Formula & Symmetry & System & Theory & Remark & Result \\
\hline
bulk solid ZnF$_2$ & P42/mnm & etch reaction ZnF2(s) + 2 pyridine(g) → ZnF2(py)2(g) (py = pyridine) & rev-vdW-DF2//r2SCAN+rVV10 & only r2SCAN+rVV10 has a lab check's verdict & overall reaction energy per atom removed 0.30 eV \\
one Mg atom on free-standing monolayer 1H-WSe2 with a vacancy of one W and three of its Se neighbours (cut from the upper face) & - & - & HSE06+rVV10 on r2SCAN+rVV10 geometries & not checked against measurements; leaving the opening costs more & barrier to pass through the sheet from where it lands (from above) 0.40 eV; barrier to pass through the sheet from where it lands (from below) 0.08 eV \\